DFT results

According to TM, tetragonal V$_4$W$_5$ (space group I4/mmm) (remark: doubtful: it includes the strain energy of another functional's geometry) has an enthalpy of formation of -0.08 eV/atom. At the BLYP level, Zr on the Nb site (site 3 of 4) in triclinic Ta$_2$Nb$_4$As$_3$P$_3$ (space group P1) (1 in 16) (remark: doubtful: it includes the strain energy of another functional's geometry) shows a substitution energy of -0.70 eV. At the HSE12 level, a neutral Ir-site vacancy in tetragonal CaIr$_4$Si$_2$ (space group P4$_2$/mnm) (28-atom cell) shows a density of states within about 0.4 eV of the Fermi energy of 0.319 states/eV per atom. According to r2SCAN+D3(BJ), rhombohedral Hf$_3$S$_3$Se$_2$Te (space group R3) has a cell volume per atom of 24.9 Å^3/atom. According to DFT-LDA, B on the N site (site 2 of 4) in trigonal NbW$_4$CN$_4$ (space group P3m1) (1 in 16) (remark: doubtful: it includes the strain energy of another functional's geometry) has a substitution energy of -0.71 eV. According to GFN1-xTB (tight binding), a neutral native Ir interstitial in fcc Ir (27-atom cell, from the pure elements) has a defect formation energy of 4.90 eV. According to r2SCAN+D3(BJ)-ATM, a 2D sheet of triclinic Re$_2$STe$_3$ (space group P$\bar{1}$) (2 layers) has a theoretical direct band gap of 1.200 eV. According to SG4, Cu on the In site (site 2 of 2) in InSb-IV (space group Cmcm) (1 in 12) has a density of states within about 0.4 eV of the Fermi energy of 0.399 states/eV per atom. According to HSE, orthorhombic InSbO$_4$ (space group Cmmm) has a theoretical band gap E$_g$ of 2.42 eV. According to GGA-PBEsol, orthorhombic SrCa$_2$Ir (space group Cmcm) (remark: without LO-TO splitting) has a highest-frequency Γ mode without LO–TO splitting of 215 cm⁻¹. According to OFR2, tetragonal YbCr$_2$Si$_2$ (space group I4/mmm) (remark: doubtful: it includes the strain energy of another functional's geometry) has an enthalpy of formation of -0.27 eV/atom. At the GGA-PBEsol level, cubic GdNi$_4$In (space group F$\bar{4}$3m) shows a density of states within about 0.4 eV of the Fermi energy of 0.777 states/eV per atom, a spin polarisation of the electronic states near the Fermi level of 1.14 % and a largest local spin magnetic moment μ$_{spin}$ of 6.951 μ_B.